r²SCAN+rVV10 predicts that the (20-21) surface plane of InAlS$_{3}$ (P6$_{1}$, No. 169) (remark: perhaps lowered by a distortion) has a γ$_{surf}$ of 0.67 J m⁻².